Relaxed structures from a DFT study of Cu(P(CH3)3)(acac) adsorbed on Al-terminated θ-CuAl2(001) precovered with 16.4 H per nm²

They can include metastable forms and reference structures, such as a clean host or a free molecule. Learned potentials proposed many of the starting structures, and made any amorphous part.

A slab (Al80C8Cu31H46O2P), relaxed in rev-vdW-DF2 with the first 60 atoms held:
168
Lattice="13.5152 0 0 0 13.5152 0 0 0 27.5" pbc="T T F"
Al 2.275 0.068 6
Al 5.474 0.428 6
Al 13.447 2.275 6
Al 3.131 2.635 6
Al 7.681 2.771 6
Al 10.88 3.131 6
Al 5.338 4.978 6
Al 8.537 5.338 6
Al 13.087 5.474 6
Al 2.771 5.834 6
Al 10.744 7.681 6
Al 0.428 8.041 6
Al 4.978 8.177 6
Al 8.177 8.537 6
Al 2.635 10.384 6
Al 5.834 10.744 6
Al 10.384 10.88 6
Al 0.068 11.24 6
Al 8.041 13.087 6
Al 11.24 13.447 6
Cu 0 0 7.218
Cu 9.461 1.352 7.218
Cu 5.406 2.703 7.218
Cu 1.352 4.055 7.218
Cu 10.812 5.406 7.218
Cu 6.758 6.758 7.218
Cu 2.703 8.109 7.218
Cu 12.164 9.461 7.218
Cu 8.109 10.812 7.218
Cu 4.055 12.164 7.218
Al 3.987 0.924 8.435
Al 7.186 1.284 8.435
Al 11.736 1.419 8.435
Al 1.419 1.779 8.435
Al 9.393 3.627 8.435
Al 12.591 3.987 8.435
Al 3.627 4.122 8.435
Al 6.826 4.482 8.435
Al 1.284 6.33 8.435
Al 4.482 6.69 8.435
Al 9.033 6.826 8.435
Al 12.232 7.186 8.435
Al 6.69 9.033 8.435
Al 9.889 9.393 8.435
Al 0.924 9.529 8.435
Al 4.122 9.889 8.435
Al 12.096 11.736 8.435
Al 1.779 12.096 8.435
Al 6.33 12.232 8.435
Al 9.529 12.591 8.435
Cu 0 0 9.653
Cu 9.461 1.352 9.653
Cu 5.406 2.703 9.653
Cu 1.352 4.055 9.653
Cu 10.812 5.406 9.653
Cu 6.758 6.758 9.653
Cu 2.703 8.109 9.653
Cu 12.164 9.461 9.653
Cu 8.109 10.812 9.653
Cu 4.055 12.164 9.653
Al 5.509 0.427 10.734
Al 10.974 3.067 10.748
Al 2.304 0.087 10.778
Al 13.477 2.258 10.803
Al 3.113 2.58 10.803
Al 7.635 2.752 10.846
Al 5.279 5.033 10.825
Al 8.497 5.287 10.782
Al 13.103 5.49 10.78
Al 10.679 7.703 10.824
Al 0.432 7.983 10.79
Al 5.022 8.258 10.822
Al 8.175 8.566 10.825
Al 2.623 10.374 10.818
Al 5.881 10.77 10.809
Al 10.361 10.912 10.758
Al 0.011 11.258 10.844
Al 8.033 13.086 10.803
Al 2.689 5.907 10.94
Al 11.216 13.427 10.855
Cu 9.348 1.351 12.123
Cu 5.384 2.781 12.126
Cu 1.33 4.051 12.068
Cu 10.851 5.377 12.058
Cu 6.849 6.74 12.101
Cu 2.805 8.165 12.112
Cu 12.153 9.458 12.084
Cu 4.042 12.158 12.081
Cu 8.04 10.894 12.158
Cu 13.46 13.506 12.206
H 0.59 1.509 12.549
Al 9.345 3.678 12.907
Al 3.557 4.207 12.986
Al 12.318 7.152 12.997
Al 0.924 9.478 13.008
Al 1.799 12.034 12.992
H 5.151 1.494 13.136
Al 4.646 6.795 13.119
H 4.443 10.786 13.061
Al 11.457 1.336 13.175
Al 12.629 4.058 13.214
Al 9.164 6.87 13.187
H 4.638 13.091 13.248
Al 6.595 4.633 13.342
Al 7.206 8.856 13.302
Al 7.226 1.679 13.395
Al 10.072 10.267 13.437
Al 6.044 11.923 13.492
Al 8.793 12.882 13.466
H 0.902 3.95 13.588
H 11.893 9.971 13.557
H 6.944 13.473 13.615
H 2.73 1.452 13.671
H 0.153 6.38 13.714
H 10.634 11.923 13.801
H 12.35 2.513 13.935
H 8.087 3.961 13.985
H 3.946 5.502 13.987
Al 1.667 7.097 13.958
Al 4.105 9.261 13.986
H 1.3 10.785 14.034
Al 12.246 12.453 14.072
Al 1.255 0.832 14.165
H 5.882 9.381 14.182
O 8.611 8.19 14.4
Al 4.151 1.884 14.486
Cu 10.757 5.133 14.521
O 11.33 7.298 14.515
H 0.794 8.561 14.472
H 3.571 3.445 14.643
H 4.645 7.616 14.604
H 2.03 12.871 14.558
H 11.431 0.415 14.656
H 12.336 4.61 14.834
H 6.945 2.062 14.937
H 6.016 4.752 14.851
C 9.395 9.314 15.129
H 5.857 11.642 15.051
H 8.834 12.949 15.069
H 2.162 6.474 15.341
H 3.36 9.749 15.313
H 7.548 10.498 15.372
H 12.817 11.776 15.401
H 0.627 1.513 15.454
C 11.423 7.934 15.725
H 4.379 1.129 15.856
H 8.684 2.532 15.957
C 10.462 8.822 16.032
C 8.358 10.048 15.961
H 7.433 5.209 16.236
H 13.497 8.086 16.243
H 10.372 2.289 16.494
P 9.789 4.645 16.488
H 8.836 10.876 16.504
H 12.79 6.498 16.573
C 12.584 7.578 16.596
C 9.448 2.859 16.675
H 7.905 9.358 16.697
H 8.378 6.559 16.922
C 8.227 5.47 16.951
H 10.517 9.305 17.011
H 12.409 7.896 17.632
H 9.087 2.648 17.694
H 11.831 4.508 17.816
C 10.842 4.965 17.954
H 7.918 5.165 17.963
H 10.964 6.045 18.1
H 10.364 4.535 18.847

A slab (Al80C8Cu31H46O2P), relaxed in rev-vdW-DF2 with the first 60 atoms held:
168
Lattice="13.5152 0 0 0 13.5152 0 0 0 27.5" pbc="T T F"
Al 2.275 0.068 6
Al 5.474 0.428 6
Al 13.447 2.275 6
Al 3.131 2.635 6
Al 7.681 2.771 6
Al 10.88 3.131 6
Al 5.338 4.978 6
Al 8.537 5.338 6
Al 13.087 5.474 6
Al 2.771 5.834 6
Al 10.744 7.681 6
Al 0.428 8.041 6
Al 4.978 8.177 6
Al 8.177 8.537 6
Al 2.635 10.384 6
Al 5.834 10.744 6
Al 10.384 10.88 6
Al 0.068 11.24 6
Al 8.041 13.087 6
Al 11.24 13.447 6
Cu 0 0 7.218
Cu 9.461 1.352 7.218
Cu 5.406 2.703 7.218
Cu 1.352 4.055 7.218
Cu 10.812 5.406 7.218
Cu 6.758 6.758 7.218
Cu 2.703 8.109 7.218
Cu 12.164 9.461 7.218
Cu 8.109 10.812 7.218
Cu 4.055 12.164 7.218
Al 3.987 0.924 8.435
Al 7.186 1.284 8.435
Al 11.736 1.419 8.435
Al 1.419 1.779 8.435
Al 9.393 3.627 8.435
Al 12.591 3.987 8.435
Al 3.627 4.122 8.435
Al 6.826 4.482 8.435
Al 1.284 6.33 8.435
Al 4.482 6.69 8.435
Al 9.033 6.826 8.435
Al 12.232 7.186 8.435
Al 6.69 9.033 8.435
Al 9.889 9.393 8.435
Al 0.924 9.529 8.435
Al 4.122 9.889 8.435
Al 12.096 11.736 8.435
Al 1.779 12.096 8.435
Al 6.33 12.232 8.435
Al 9.529 12.591 8.435
Cu 0 0 9.653
Cu 9.461 1.352 9.653
Cu 5.406 2.703 9.653
Cu 1.352 4.055 9.653
Cu 10.812 5.406 9.653
Cu 6.758 6.758 9.653
Cu 2.703 8.109 9.653
Cu 12.164 9.461 9.653
Cu 8.109 10.812 9.653
Cu 4.055 12.164 9.653
Al 2.289 0.072 10.694
Al 5.402 4.964 10.746
Al 2.793 5.838 10.738
Al 11.188 13.358 10.691
Al 5.539 0.418 10.799
Al 0.046 2.291 10.769
Al 7.726 2.815 10.756
Al 8.51 5.373 10.845
Al 0.434 8.04 10.815
Al 4.991 8.227 10.792
Al 8.155 8.546 10.83
Al 2.543 10.348 10.751
Al 5.846 10.711 10.8
Al 10.38 10.889 10.831
Al 13.053 5.517 10.907
Al 10.709 7.687 10.88
Al 13.431 11.259 10.887
Al 8.065 13.036 10.87
Al 10.441 3.315 11.03
Al 3.327 3.106 11.128
H 12.061 2.667 11.533
H 2.802 1.428 11.684
Cu 0.087 0.033 12.121
Cu 9.455 1.257 12.11
Cu 5.58 2.704 12.056
Cu 1.29 4.145 12.122
Cu 6.705 6.686 12.092
Cu 2.794 8.079 12.133
Cu 12.097 9.479 12.089
Cu 8.126 10.79 12.121
Cu 4.039 12.169 12.138
Cu 10.869 5.502 12.199
Al 4.396 6.254 12.836
Al 1.689 11.813 12.772
Al 11.696 1.418 12.878
Al 7.162 1.188 13.007
Al 1.541 1.83 13.024
Al 4.229 9.887 13.041
Al 1.325 6.426 13.052
H 7.227 7.885 13.087
H 13.205 8.918 13.093
Al 9.842 9.442 13.116
Al 6.269 12.069 13.137
H 6.112 3.447 13.34
Al 8.853 6.677 13.287
Al 12.684 4.273 13.436
Al 12.062 7.375 13.402
Al 9.329 12.595 13.357
H 4.068 13.282 13.404
H 12.762 0.096 13.49
Al 4.201 1.524 13.615
H 10.154 5.452 13.614
H 10.999 12.413 13.697
H 8.342 4.014 13.769
Al 6.877 4.948 13.811
H 12.236 2.618 13.905
H 5.467 9.079 13.862
H 0.009 6.781 13.997
H 9.374 8.089 14.043
Al 7.054 9.662 14.033
H 1.308 10.771 14.047
Al 11.855 10.985 13.956
H 6.51 13.498 14.038
Al 9.127 2.573 14.127
O 4.169 5.022 14.238
Al 1.933 9.146 14.158
Al 2.454 4.357 14.3
H 7.607 1.89 14.581
H 3.428 9.928 14.624
H 10.375 10.23 14.584
H 6.236 11.196 14.607
H 1.869 5.937 14.671
H 8.121 6.014 14.686
H 11.473 7.663 14.869
H 8.79 12.813 14.866
H 12.898 4.667 14.987
C 5.345 5.092 15.18
H 5.166 7.271 15.217
O 4.483 1.955 15.313
Cu 2.27 2.09 15.292
H 12.755 11.186 15.255
H 10.018 2.697 15.444
H 1.284 8.609 15.513
H 7.582 9.167 15.458
H 12.678 0.252 15.779
H 2.218 3.654 15.834
C 5.227 6.421 15.919
H 1.479 12.097 15.964
C 5.536 3.97 16.137
C 5.264 2.644 16.193
H 6.112 6.597 16.548
H 4.327 6.44 16.559
C 12.956 0.765 16.711
H 12.546 1.785 16.686
P 1.264 0.835 16.831
H 6.399 0.957 16.864
C 1.77 12.594 16.901
H 6.156 4.309 16.975
H 2.863 12.528 17.005
C 5.778 1.762 17.293
H 12.525 0.213 17.56
H 1.287 12.07 17.74
H 4.941 1.274 17.82
H 6.379 2.319 18.022
C 1.541 1.42 18.548
H 1.166 2.448 18.642
H 2.617 1.425 18.767
H 1.025 0.774 19.274

A slab (Al80C8Cu31H46O2P), relaxed in rev-vdW-DF2 with the first 60 atoms held:
168
Lattice="13.5152 0 0 0 13.5152 0 0 0 27.5" pbc="T T F"
Al 2.275 0.068 6
Al 5.474 0.428 6
Al 13.447 2.275 6
Al 3.131 2.635 6
Al 7.681 2.771 6
Al 10.88 3.131 6
Al 5.338 4.978 6
Al 8.537 5.338 6
Al 13.087 5.474 6
Al 2.771 5.834 6
Al 10.744 7.681 6
Al 0.428 8.041 6
Al 4.978 8.177 6
Al 8.177 8.537 6
Al 2.635 10.384 6
Al 5.834 10.744 6
Al 10.384 10.88 6
Al 0.068 11.24 6
Al 8.041 13.087 6
Al 11.24 13.447 6
Cu 0 0 7.218
Cu 9.461 1.352 7.218
Cu 5.406 2.703 7.218
Cu 1.352 4.055 7.218
Cu 10.812 5.406 7.218
Cu 6.758 6.758 7.218
Cu 2.703 8.109 7.218
Cu 12.164 9.461 7.218
Cu 8.109 10.812 7.218
Cu 4.055 12.164 7.218
Al 3.987 0.924 8.435
Al 7.186 1.284 8.435
Al 11.736 1.419 8.435
Al 1.419 1.779 8.435
Al 9.393 3.627 8.435
Al 12.591 3.987 8.435
Al 3.627 4.122 8.435
Al 6.826 4.482 8.435
Al 1.284 6.33 8.435
Al 4.482 6.69 8.435
Al 9.033 6.826 8.435
Al 12.232 7.186 8.435
Al 6.69 9.033 8.435
Al 9.889 9.393 8.435
Al 0.924 9.529 8.435
Al 4.122 9.889 8.435
Al 12.096 11.736 8.435
Al 1.779 12.096 8.435
Al 6.33 12.232 8.435
Al 9.529 12.591 8.435
Cu 0 0 9.653
Cu 9.461 1.352 9.653
Cu 5.406 2.703 9.653
Cu 1.352 4.055 9.653
Cu 10.812 5.406 9.653
Cu 6.758 6.758 9.653
Cu 2.703 8.109 9.653
Cu 12.164 9.461 9.653
Cu 8.109 10.812 9.653
Cu 4.055 12.164 9.653
Al 2.335 0.161 10.744
Al 5.469 0.426 10.82
Al 13.476 2.269 10.766
Al 10.965 3.062 10.756
Al 5.278 5.018 10.85
Al 8.498 5.297 10.793
Al 13.087 5.474 10.791
Al 10.681 7.699 10.816
Al 0.433 7.982 10.807
Al 5.03 8.254 10.811
Al 8.189 8.56 10.815
Al 2.631 10.397 10.811
Al 5.868 10.768 10.784
Al 10.365 10.912 10.761
Al 8.022 13.098 10.784
Al 11.213 13.424 10.842
Al 3.146 2.695 10.891
Al 7.628 2.732 10.859
Al 2.748 5.891 10.915
Al 0.015 11.261 10.858
Cu 9.336 1.361 12.123
Cu 5.404 2.791 12.13
Cu 1.357 4.058 12.122
Cu 10.829 5.353 12.053
Cu 6.858 6.749 12.098
Cu 2.817 8.194 12.091
Cu 12.157 9.476 12.093
Cu 8.071 10.889 12.125
Cu 4.084 12.214 12.112
Cu 13.463 13.513 12.187
H 0.51 1.507 12.526
H 1.904 5.516 12.644
Al 9.303 3.683 12.91
Al 12.291 7.147 12.959
Al 0.936 9.491 13.026
H 4.352 10.82 12.978
Al 1.814 12.08 12.966
Al 4.644 6.774 13.113
Al 11.428 1.287 13.186
Al 12.609 4.01 13.193
H 5.171 1.723 13.337
Al 6.57 4.651 13.336
Al 9.274 6.932 13.276
Al 7.179 8.86 13.266
Al 3.564 3.856 13.444
Al 6.149 11.852 13.389
Al 8.808 12.902 13.449
Al 7.192 1.693 13.467
H 0.819 3.55 13.543
Al 10.047 10.303 13.452
H 2.722 1.49 13.58
H 11.819 9.905 13.578
H 6.912 13.476 13.6
Al 4.048 0.389 13.835
H 3.823 5.505 13.825
H 0.047 6.443 13.815
H 10.642 11.935 13.791
H 12.281 2.485 13.942
Al 1.645 7.04 13.883
H 8.056 4.025 13.988
Al 4.078 9.237 13.973
H 1.382 10.822 14.019
Al 12.281 12.414 14.041
Al 1.231 0.958 14.133
H 5.839 9.471 14.086
O 11.118 7.261 14.417
O 8.548 8.237 14.415
Cu 10.754 5.013 14.529
H 0.824 8.576 14.464
H 2.038 12.979 14.528
H 4.671 7.631 14.587
H 11.455 0.363 14.656
H 12.363 4.594 14.812
H 5.909 4.818 14.804
H 3.328 3.34 14.94
H 5.866 11.655 14.949
H 7.204 2.052 15.027
C 9.327 9.353 15.135
H 8.835 12.935 15.054
H 2.147 6.486 15.29
H 3.401 9.8 15.304
H 4.321 0.424 15.405
H 0.552 1.537 15.442
H 7.496 10.544 15.419
H 12.833 11.711 15.364
C 11.295 7.885 15.651
H 9.14 2.162 15.936
C 10.405 8.824 15.998
C 8.31 10.082 15.992
H 13.399 7.932 16.06
H 7.429 4.572 16.241
H 12.634 6.377 16.419
H 10.832 2.209 16.522
P 9.85 4.427 16.499
C 12.48 7.465 16.452
H 8.803 10.899 16.54
C 9.818 2.608 16.677
H 7.865 9.384 16.724
H 8.119 6.067 16.922
C 8.167 4.968 16.952
H 10.528 9.307 16.97
H 12.37 7.785 17.496
H 9.469 2.332 17.684
H 11.864 4.608 17.868
H 7.916 4.618 17.965
C 10.818 4.925 17.975
H 10.784 6.015 18.095
H 10.385 4.45 18.868

A slab (Al80C8Cu31H46O2P, net moment 0.4 μB), relaxed in rev-vdW-DF2 with the first 60 atoms held:
168
Lattice="13.5152 0 0 0 13.5152 0 0 0 27.5" pbc="T T F"
Al 2.275 0.068 6
Al 5.474 0.428 6
Al 13.447 2.275 6
Al 3.131 2.635 6
Al 7.681 2.771 6
Al 10.88 3.131 6
Al 5.338 4.978 6
Al 8.537 5.338 6
Al 13.087 5.474 6
Al 2.771 5.834 6
Al 10.744 7.681 6
Al 0.428 8.041 6
Al 4.978 8.177 6
Al 8.177 8.537 6
Al 2.635 10.384 6
Al 5.834 10.744 6
Al 10.384 10.88 6
Al 0.068 11.24 6
Al 8.041 13.087 6
Al 11.24 13.447 6
Cu 0 0 7.218
Cu 9.461 1.352 7.218
Cu 5.406 2.703 7.218
Cu 1.352 4.055 7.218
Cu 10.812 5.406 7.218
Cu 6.758 6.758 7.218
Cu 2.703 8.109 7.218
Cu 12.164 9.461 7.218
Cu 8.109 10.812 7.218
Cu 4.055 12.164 7.218
Al 3.987 0.924 8.435
Al 7.186 1.284 8.435
Al 11.736 1.419 8.435
Al 1.419 1.779 8.435
Al 9.393 3.627 8.435
Al 12.591 3.987 8.435
Al 3.627 4.122 8.435
Al 6.826 4.482 8.435
Al 1.284 6.33 8.435
Al 4.482 6.69 8.435
Al 9.033 6.826 8.435
Al 12.232 7.186 8.435
Al 6.69 9.033 8.435
Al 9.889 9.393 8.435
Al 0.924 9.529 8.435
Al 4.122 9.889 8.435
Al 12.096 11.736 8.435
Al 1.779 12.096 8.435
Al 6.33 12.232 8.435
Al 9.529 12.591 8.435
Cu 0 0 9.653
Cu 9.461 1.352 9.653
Cu 5.406 2.703 9.653
Cu 1.352 4.055 9.653
Cu 10.812 5.406 9.653
Cu 6.758 6.758 9.653
Cu 2.703 8.109 9.653
Cu 12.164 9.461 9.653
Cu 8.109 10.812 9.653
Cu 4.055 12.164 9.653
Al 2.309 0.148 10.749
Al 11.191 13.374 10.714
Al 13.474 2.328 10.829
Al 3.107 2.647 10.829
Al 7.693 2.812 10.802
Al 2.635 10.339 10.848
Al 5.813 10.655 10.802
Al 10.395 10.859 10.831
Al 5.438 0.427 10.875
Al 5.332 4.96 10.869
Al 8.577 5.37 10.875
Al 13.081 5.481 10.865
Al 2.742 5.853 10.896
Al 10.726 7.685 10.858
Al 0.436 8.042 10.869
Al 4.954 8.083 10.892
Al 8.094 8.546 10.878
Al 13.463 11.224 10.914
Al 8.023 13.079 10.888
Al 10.709 3.229 10.959
Cu 0.005 0.019 12.048
Cu 9.466 1.294 12.112
Cu 5.374 2.666 12.117
Cu 1.329 4.093 12.138
Cu 10.818 5.479 12.12
Cu 6.737 6.608 12.137
Cu 12.158 9.39 12.136
Cu 8.117 10.83 12.113
Cu 4.035 12.149 12.101
Cu 2.731 8.107 12.166
Al 1.72 11.979 12.835
Al 11.768 1.552 12.858
Al 7.149 1.347 13.104
Al 3.643 4.037 13.122
H 7.441 7.657 13.095
Al 9.824 9.423 13.093
Al 6.229 12.159 13.103
Al 4.066 0.826 13.388
Al 12.623 4.295 13.38
Al 6.554 4.448 13.441
Al 0.845 9.214 13.4
Al 3.922 9.979 13.392
Al 9.413 12.632 13.358
H 13.019 0.378 13.514
H 8.267 4.104 13.496
Al 1.615 6.275 13.473
Al 8.93 6.414 13.476
H 13.509 6.736 13.525
Al 4.643 7.026 13.469
Al 11.898 7.245 13.483
H 5.519 9.257 13.47
H 2.386 1.206 13.596
H 11.085 12.28 13.553
H 4.055 5.442 13.903
H 9.487 8.025 13.928
H 12.139 2.695 14.003
Al 9.184 2.786 14.027
H 1.351 10.842 14.004
H 6.746 13.492 14.021
Al 1.617 2.643 14.098
Al 7.005 9.801 14.051
Al 11.864 10.861 14.07
H 7.683 2.056 14.599
H 3.155 3.294 14.624
H 10.338 10.19 14.596
H 6.213 11.276 14.598
H 4.542 0.686 14.918
H 12.834 4.818 14.887
H 0.631 8.663 14.894
H 3.589 10.16 14.941
H 8.931 12.772 14.889
H 6.137 4.527 14.986
H 1.999 5.957 14.989
H 8.66 5.98 14.991
H 4.902 7.475 14.984
H 11.557 7.541 15.026
H 10.027 3.088 15.338
H 0.776 2.315 15.404
H 7.539 9.132 15.389
H 12.718 11.227 15.356
H 11.022 5.465 16.351
H 9.502 8.019 16.421
H 1.705 11.736 16.498
H 4.068 6.613 17.15
H 2.768 5.377 17.241
H 3.279 11.221 17.183
H 3.548 8.913 17.327
C 2.195 11.222 17.34
C 10.955 5.436 17.446
C 9.453 7.895 17.511
C 2.484 8.721 17.459
C 1.627 9.831 17.465
C 2.088 7.377 17.616
O 0.348 9.782 17.581
H 10.023 4.93 17.738
C 3.154 6.308 17.675
Cu 12.861 8.198 17.715
H 11.822 4.877 17.825
O 0.884 6.966 17.752
H 8.585 7.263 17.754
H 9.328 8.886 17.968
P 11.007 7.138 18.102
H 1.953 11.795 18.248
H 3.405 6.111 18.73
C 10.695 6.897 19.893
H 9.77 6.324 20.052
H 11.539 6.355 20.341
H 10.606 7.873 20.39

A slab (Al80C8Cu31H46O2P), relaxed in rev-vdW-DF2 with the first 60 atoms held:
168
Lattice="13.5152 0 0 0 13.5152 0 0 0 27.5" pbc="T T F"
Al 2.275 0.068 6
Al 5.474 0.428 6
Al 13.447 2.275 6
Al 3.131 2.635 6
Al 7.681 2.771 6
Al 10.88 3.131 6
Al 5.338 4.978 6
Al 8.537 5.338 6
Al 13.087 5.474 6
Al 2.771 5.834 6
Al 10.744 7.681 6
Al 0.428 8.041 6
Al 4.978 8.177 6
Al 8.177 8.537 6
Al 2.635 10.384 6
Al 5.834 10.744 6
Al 10.384 10.88 6
Al 0.068 11.24 6
Al 8.041 13.087 6
Al 11.24 13.447 6
Cu 0 0 7.218
Cu 9.461 1.352 7.218
Cu 5.406 2.703 7.218
Cu 1.352 4.055 7.218
Cu 10.812 5.406 7.218
Cu 6.758 6.758 7.218
Cu 2.703 8.109 7.218
Cu 12.164 9.461 7.218
Cu 8.109 10.812 7.218
Cu 4.055 12.164 7.218
Al 3.987 0.924 8.435
Al 7.186 1.284 8.435
Al 11.736 1.419 8.435
Al 1.419 1.779 8.435
Al 9.393 3.627 8.435
Al 12.591 3.987 8.435
Al 3.627 4.122 8.435
Al 6.826 4.482 8.435
Al 1.284 6.33 8.435
Al 4.482 6.69 8.435
Al 9.033 6.826 8.435
Al 12.232 7.186 8.435
Al 6.69 9.033 8.435
Al 9.889 9.393 8.435
Al 0.924 9.529 8.435
Al 4.122 9.889 8.435
Al 12.096 11.736 8.435
Al 1.779 12.096 8.435
Al 6.33 12.232 8.435
Al 9.529 12.591 8.435
Cu 0 0 9.653
Cu 9.461 1.352 9.653
Cu 5.406 2.703 9.653
Cu 1.352 4.055 9.653
Cu 10.812 5.406 9.653
Cu 6.758 6.758 9.653
Cu 2.703 8.109 9.653
Cu 12.164 9.461 9.653
Cu 8.109 10.812 9.653
Cu 4.055 12.164 9.653
Al 4.957 8.118 10.638
Al 11.183 13.348 10.712
Al 5.551 0.449 10.802
Al 3.189 2.675 10.776
Al 7.738 2.89 10.829
Al 10.897 3.169 10.78
Al 2.823 5.792 10.779
Al 0.395 8.005 10.76
Al 2.478 10.382 10.778
Al 5.903 10.898 10.82
Al 13.468 2.257 10.859
Al 5.393 4.945 10.871
Al 8.576 5.43 10.876
Al 13.081 5.469 10.874
Al 10.708 7.722 10.87
Al 8.166 8.54 10.888
Al 10.344 10.825 10.939
Al 13.504 11.254 10.912
Al 8.101 13.053 10.903
Al 2.167 13.281 10.932
H 2.799 1.22 11.49
H 5.453 9.395 11.658
Cu 9.507 1.398 12.056
Cu 5.466 2.731 12.131
Cu 1.386 3.956 12.127
Cu 10.867 5.55 12.137
Cu 2.681 8.087 12.06
Cu 12.174 9.499 12.054
Cu 8.101 10.798 12.126
Cu 4.013 12.033 12.133
Cu 6.772 6.685 12.163
Cu 0.035 13.488 12.253
H 7.086 8.195 12.685
H 8.832 0.102 12.758
Al 11.75 1.661 12.875
Al 4.447 6.642 12.878
Al 4.105 9.764 12.944
Al 7.196 1.328 13.072
Al 3.573 4.04 13.141
Al 1.373 6.277 13.062
H 10.418 4.468 13.224
Al 0.793 9.144 13.22
Al 6.234 12.121 13.211
H 4.624 13.065 13.216
Al 1.394 1.786 13.439
Al 6.61 4.562 13.441
Al 12.182 7.37 13.359
Al 10.198 9.244 13.406
H 12.539 0.131 13.496
H 0.491 4.215 13.47
Al 8.95 6.47 13.469
Al 12.338 11.539 13.456
Al 1.912 12.224 13.472
H 2.95 1.07 13.609
H 10.83 12.382 13.614
H 8.29 4.219 13.74
H 8.953 8.189 13.663
Al 12.323 4.501 13.76
H 1.316 10.605 13.923
Al 9.311 11.783 13.945
Al 9.221 2.844 13.971
H 4.025 5.477 14.046
H 5.25 9.141 14.029
Al 6.945 9.614 13.954
H 6.846 13.473 14.023
Al 4.424 1.722 14.108
O 11.938 2.797 14.332
H 11.09 8.052 14.504
H 7.812 2.011 14.59
H 3.568 3.185 14.644
H 6.153 11.186 14.62
H 10.084 10.342 14.703
H 1.669 6.087 14.785
H 0.967 1.985 14.967
H 6.102 4.524 14.969
H 8.986 6.112 15.029
Cu 0.589 7.348 15.004
H 12.73 11.394 15.01
H 2.146 12.663 15.003
H 10.815 0.521 15.252
C 10.77 2.711 15.301
O 12.295 5.375 15.311
H 8.729 12.467 15.267
H 7.471 9.071 15.358
H 4.976 1.091 15.462
C 10.877 1.351 15.975
H 2.317 10.376 16.029
C 10.779 3.81 16.3
C 11.432 4.992 16.3
H 3.406 8.974 16.282
H 11.835 1.27 16.516
H 10.05 1.216 16.687
C 2.559 9.539 16.7
H 10.863 6.958 16.9
P 1.11 8.434 16.872
H 13.074 10.287 16.873
H 10.099 3.628 17.137
C 11.254 6.032 17.357
C 13.35 9.516 17.608
H 2.848 9.947 17.68
H 12.221 6.272 17.827
H 12.455 8.926 17.844
H 2.483 6.738 17.924
H 10.556 5.702 18.136
C 1.619 7.334 18.248
H 0.805 6.644 18.502
H 0.211 9.996 18.523
H 1.89 7.921 19.138
